Computed values

According to r²SCAN, Lu substituting for Ti (Lu_Ti) in ramsdellite titanium dioxide (1/8 substitution) has a net spin moment of the cell of 1 μB and a largest spin moment on one atom of 0.663 μB.

According to PBEsol, the (110) surface of MgAg2Zn in Fm-3m (6.8 Å film) has a work function of 4.27 eV.

At the LDA level, an ultrathin sheet of PtSn2TaSe8 in Pm, no. 6 (N = 2 layers) shows a work function of 5.51 eV.

At the PBEsol+D3(BJ) level, Mg substituting for Al (Mg_Al) (site 2 of 4) in Al4Ga2AsSb5 in P3m1, no. 156 (1/16 substitution) (remark: doubtful: it includes the strain energy of another functional's geometry) shows a substitution energy of 0.32 eV.

At the MS-PBEl level, SnIrHf in Pnma, no. 62 shows a density of states within about 0.4 eV of the Fermi level of 0.456 states/eV per atom.

According to HSE06, the (10-10) surface of NiAs-type AlP in P63/mmc (9.3 Å film) has a density of states within about 0.2 eV of the Fermi level of 0.097 states/eV per atom.

At the PBEsol+SOC level, Sc substituting for Pu (Sc_Pu) (next to 6 B, 2 Pu and 12 Rh) in Rh3Ir3Pu2B4 in P6/mmm, no. 191 (1/4 substitution) shows a density of states within about 0.4 eV of the Fermi level of 0.868 states/eV per atom, a net spin moment of the cell of 13.44 μB, a largest spin moment on one atom of 4.465 μB and a largest orbital moment on one atom, in size of 3.240 μB.

According to PBEsol, Ga6InSb7 in P1, no. 1 has a lattice constant a of 4.366 Å, a lattice constant b of 9.750 Å and a lattice constant c of 10.68 Å.

According to r²SCAN, Li substituting for Al (11-fold site) in δ-Pd2Al3 in P-3m1 (1 in 18) (remark: doubtful) has a substitution energy of 0.82 eV.

According to r²SCAN, the (001) PtU surface in Cmcm, no. 63 (t_film = 4.0 Å) has a magnetic moment of 1.46 μB per atom.

According to vdW-DF-cx, a neutral I-site vacancy (V_I) (next to 1 Ga, 3 In and 2 Na) in GaIn2NaI4 in P2/m, no. 10 (32-atom host supercell) has a net spin moment of the cell of 0.995 μB and a largest spin moment on one atom of 0.098 μB.

According to HSE06, I substituting for Te (I_Te) in Sc2TeSe in P63/mmc, no. 194 (1/8 substitution) has a density of states within about 0.4 eV of the Fermi level of 0.386 states/eV per atom.

According to optB86b-vdW, Se substituting for S (Se_S) (site 6 of 8) in TaZrHf2S8 in Cm, no. 8 (1/16 substitution) (remark: doubtful: it includes the strain energy of another functional's geometry) has a substitution energy of 0.58 eV.

According to EAM (force field), the (111) L1₂-ordered AgPd3 surface (t_film = 9.0 Å) has a surface energy of 1.35 J/m².

At the LDA level, In substituting for Bi (In_Bi) (next to 8 Bi and 4 Ca) in Bi6LaCa in P4/mmm, no. 123 (1/24 substitution) (remark: doubtful: it includes the strain energy of another functional's geometry) shows a substitution energy of 0.01 eV.

According to r²SCAN, Sb substituting for Zn (Sb_Zn) in Zn4P6N12O in I-43m, no. 217 (1/8 substitution) has a lattice constant a of 8.072 Å, a mean distance from the doped site to its 4 nearest neighbours of 2.346 Å and a change in volume per atom of 1.826 %.